Computed values

Mg3Br5Cl, nanosheet; PBEsol (remark: doubtful: the cell and its end members may not have kept one structure); energy of mixing from MgCl2 and MgBr2 as such sheets 2.380 meV/atom